DFT results

[optB88-vdW] SrIr2SnSb (strontium iridium tin antimonide) (space group No. 129), As(Sn) defect, 12.5% As doping: near-Fermi-level density of states (DOS, window half-width ≈ 0.4 eV) = 0.588 states/eV per atom